Simulation summary

Q: What does PBEsol give for BaBi3 intermetallic [Pm-3m] (r2SCAN structure) (remark: without dispersion, so weakly bound layers or chains may lie too far apart; the lattice has imaginary phonons at 295 K in one or more functionals)?
A: The mean Fermi velocity is 9.84 ×10⁵ m/s.